Crystal & Symmetry & Functional & GBT spin-spiral twist rate [° per nm] \\
\hline
copper(II) chloride & Pnnm, No. 58 & LDA+U & 234 \\